Computed values

| crystal | space group | case | method | remark | result |
|---|---|---|---|---|---|
| CoSe | #194 | under 3 GPa | DFT (PBE) | - | lowest Γ-point phonon frequency excluding acoustic modes (imaginary reported as negative) 102.0 cm⁻¹ |
| HfCr2N3 | #139 | - | DFT (PBEsol) | - | volume 10 Å³ per atom |
| Sr2TiGeO6 | #225 | - | r2SCAN meta-GGA | - | Hill shear modulus 126.8 GPa; Young's modulus E in the Hill approximation 312.2 GPa; second-order elastic constant C11 338.9 GPa; second-order elastic constant C12 121.2 GPa; second-order elastic constant C44 140.4 GPa |
| Cs2ClBr | P4/mmm | - | DFT (PBEsol) | - | a 5.878 Å; unit-cell edge length c 4.158 Å; theoretical density 4.406 g cm⁻³; mean distance to the closest neighbouring atom 3.600 Å; shortest Cl nearest-neighbour distance 3.600 Å; maximum distance from Cl to its first-shell neighbors 3.600 Å |
| LuOs3B2 | P6/mmm | - | DFT (PBEsol) | - | density of states N(E) averaged over approximately E_F ± 0.2 eV 0.493 states/eV per atom |
| Ga2NP | #156 | -3% biaxial strain parallel to (0001), zero out-of-plane strain | revTPSS | - | density of states N(E) averaged over approximately E_F ± 0.2 eV 0.089 states/eV per atom |
| VFe6Co5 | #65 | [100]–[010] shear strain: +6.75% | WC | doubtful | magnetic moment 1.9 Bohr magnetons per atom |
| IrRhCu6 | P-6m2 | - | PET-OMat-S (machine-learned potential) | - | volume 13 Å³ per atom |
| CsRbClI | P4mm | -2.4% biaxial strain in the (001) plane | DFT-LDA | - | m_e* 0.36 mₑ |
| Ca4P2O | I4/mmm | on the lattice of Ca4As2O | r2SCAN meta-GGA | - | mean distance to the closest neighbouring atom 2.577 Å; average distance from the P site to its 9 nearest neighbors 3.152 Å |
| Ga3N2As | #44 | - | MACE-MPA-0 (machine-learned potential) | - | volume 15 Å³ per atom |
| Sn2Ge2STe3 | #8 | - | DFT (PBE) | - | volume 29 Å³ per atom |
| HfSe2 | #194 | - | DFT (PBEsol) | doubtful: it includes the strain energy of another functional's geometry | energy difference ΔE with respect to the octahedral 1T phase 172.4 meV atom⁻¹ |
| HfZr2O6 | #164 | - | SevenNet-l3i5 (machine-learned potential) | - | formation enthalpy -3.3 eV atom⁻¹ |
| GaNbCGe | #160 | - | RPBE | - | density of states N(E) averaged over approximately E_F ± 0.2 eV 0.432 states/eV per atom; mean magnitude of the group velocity on the Fermi surface 6.072 10⁵ m/s |
| Nb2CSi | #59 | - | PET-OMat-S (machine-learned potential) | - | volume 14 Å³ per atom |